First-principles data

HfNbSnC [P63mc], 119Sn Mössbauer spectrum; r²SCAN; δ(Sn) relative to CaSnO3 or SnO2: 1.97 mm/s; electric quadrupole splitting at the tin nucleus: 2.19 mm/s; EFG V_zz (Sn): -26.4 ×10²¹ V/m²; EFG asymmetry parameter η at the Sn site: 0.00
Ca2Zn4Ga3Al [P-4m2]; r²SCAN; absorption cross section per unit volume of a small sphere in water from 400 to 700 nm: 14 μm²/μm³; absorption cross section per unit volume of a small sphere in water from 700 to 1350 nm: 7.7 μm²/μm³
CdCl2·H2O [Cmcm]; r²SCAN+rVV10; m_e* (DOS): 0.40 m_0; N_C (300 K): 6.4e+18 cm^-3; energy separation between the two lowest conduction bands: 1.60 eV; hole effective mass m_h*: 2.3 m_0; density of states effective mass of holes: 3.9 m_0; N_v at 300 K: 1.9e+20 cm^-3
Nb3SiTe6 [Pnma]; r²SCAN+rVV10; magnetic moment: 0.04 μB/atom
Ba2Ni5Sn4 [C2/m]; r²SCAN; hyperbolic window width: 0.00 eV; mean imaginary part of the interband dielectric function from 800 to 2500 nm: 26
LiTaFeGe [F-43m]; r²SCAN; 5d orbital population per Ta atom (occupied states): 4.2; occupied Ta 5d band centre relative to the VBM: -2.32 eV; 3d orbital population per Fe atom (occupied states): 7.1; occupied Fe 3d band centre relative to the VBM: -1.48 eV; 4s orbital population per Ge atom (occupied states): 1.3; occupied Ge 4s band centre relative to the VBM: -9.65 eV
NaMgFe(SO4)3 [R-3]; r²SCAN+U; 3d orbital population per Fe atom (occupied states): 5.6; occupied Fe 3d band centre relative to the VBM: -6.13 eV; 3p orbital population per S atom (occupied states): 1.2; occupied S 3p band centre relative to the VBM: -6.31 eV; 2p orbital population per O atom (occupied states): 5.0; occupied O 2p band centre relative to the VBM: -3.07 eV
KAtO3 [R3m]; r²SCAN; EFG V_zz (K): 0.094 ×10²¹ V/m²; EFG asymmetry parameter η at the K site: 0.00; magnitude of e²qQ/h at the K site: 0.136 MHz; highest K NQR frequency: 0.068 MHz; EFG V_zz (At): -52.0 ×10²¹ V/m²; EFG asymmetry parameter η at the At site: 0.00
C8H7IO4 [Fdd2]; r²SCAN+rVV10; ΔH_f: -0.30 eV per atom
AgGe4Te5 [I4/mmm]; r²SCAN+rVV10; (ρλ)_max (worst transport axis): 25.1 ×10⁻¹⁶ Ω m²
La3RhAg2In3 [P-62m]; r²SCAN; CIELAB lightness L*: 78; a*: -1; b*: 4; chroma in the CIE L*a*b* colour space: 5
Ag4InGa3 [Imm2]; r²SCAN; (ρλ)_max (worst transport axis): 15.8 ×10⁻¹⁶ Ω m²
In2Sn3Br8 [C2/m], 119Sn Mössbauer spectrum; r²SCAN+rVV10; site-averaged isomer shift δ_IS (CaSnO3 or SnO2 reference): 4.04 mm/s
BaRhPdAs2 [I-4m2]; r²SCAN; spectral reflectance R(λ) at 450 nm: 30 %; spectral reflectance R(λ) at 550 nm: 32 %; spectral reflectance R(λ) at 633 nm: 39 %; spectral reflectance R(λ) at 650 nm: 42 %
NaPdUSe3 [Cmcm]; r²SCAN; U-projected spin moment magnitude from a calculation with spin-orbit coupling: 1.48 μB
Rb2Eu2BiSb [P4mm]; r²SCAN + spin-orbit coupling; spin-only magnetisation: 0.62 T
C9H11BBrF4FeO2Sb [P-1]; r²SCAN+rVV10; ⟨q_Bader⟩(Fe): 0.73 e; ⟨q_Bader⟩(Sb): 1.40 e; ⟨q_Bader⟩(H): 0.11 e; ⟨q_Bader⟩(B): 2.52 e; ⟨q_Bader⟩(C): 0.05 e; ⟨q_Bader⟩(O): -1.19 e
AsTe2 [Pnma]; r²SCAN+rVV10; 4s orbital population per As atom (occupied states): 1.9; occupied As 4s band centre relative to E_F: -10.75 eV; 4p orbital population per As atom (occupied states): 3.1; occupied As 4p band centre relative to E_F: -3.88 eV; 5s orbital population per Te atom (occupied states): 1.9; occupied Te 5s band centre relative to E_F: -11.28 eV
Rb2OsOCl5 [I4mm]; r²SCAN+rVV10; ΔH_f: -1.49 eV per atom
In2CrSnCl6 [P-1]; r²SCAN+U+rVV10; hole effective mass m_h* at 25° to the [101] axis: 1.1 m_0; effective mass of holes at 3° to the b-axis: 2.3 m_0; hole effective mass m_h* at 17° to the [1−1−1] axis: 44 m_0
LaAgZn2 [F-43m]; r²SCAN; absorption cross section per unit volume of a small sphere in water from 400 to 700 nm: 23 μm²/μm³; absorption cross section per unit volume of a small sphere in water from 700 to 1350 nm: 3.5 μm²/μm³
Ba3LaInW2O12 [R3m]; r²SCAN; ⟨q_Bader⟩(Ba): 1.60 e; ⟨q_Bader⟩(La): 2.25 e; ⟨q_Bader⟩(In): 2.00 e; ⟨q_Bader⟩(W): 3.10 e; ⟨q_Bader⟩(O): -1.27 e
Sr2YWO6 [P2_1/c]; r²SCAN+U; C11: 231 GPa; C12: 126 GPa; C13: 99.8 GPa; C22: 215 GPa; C23: 86.4 GPa; C33: 229 GPa
Cs2Rb4BiSb [P-6m2]; HSE; calculated band-gap energy: 0.37 eV
Li2(OH)At [Pnma]; r²SCAN; mean atomic volume: 20.2 Å^3/atom
ZnFe3O(PO4)3 [P21/m]; HSE; calculated band-gap energy: 3.27 eV
LaPd2Sn [Pnma]; r²SCAN; interband contribution to ε_2 at 3 eV: 12; interband contribution to ε_2 at 5 eV: 7.7
La2SbO [P4/nmm]; r²SCAN+rVV10; magnitude of e²qQ/h at the O site: 0.452 MHz; highest O NQR frequency: 0.136 MHz
ZrNbMn4 [C2/m]; r²SCAN; magnetic moment: 0.00 μB/atom
Zr2FeNi3 [R-3m]; r²SCAN; spectral reflectance R(λ) at 450 nm: 57 %; spectral reflectance R(λ) at 550 nm: 59 %; spectral reflectance R(λ) at 633 nm: 60 %; spectral reflectance R(λ) at 650 nm: 60 %
Rb2ThO3 [C2/m]; r²SCAN shifted to the HSE06 gap; refractive index at 589 nm normal to the ab plane: 1.80; RI at 589 nm (along b): 1.84; n (E ∥ a, λ = 589 nm): 1.85
Sr3YCr2O8 [P1]; r²SCAN+U; G: 82.8 GPa; Young's modulus E: 207 GPa; negative ratio of transverse to axial strain: 0.25; ρ: 5.40 g/cc; B: 139 GPa; universal anisotropy index A^U: 0.07